According to r²SCAN+rVV10, CaFe2As2 (I4/mmm, no. 139) has a formation energy of -0.58 eV/atom.
At the r²SCAN level, CmTaO4 (P2/c, no. 13) shows a density of 10.41 g/cm³, an energy above competing phases of -59 meV/atom and a cohesive energy of 7.27 eV/atom.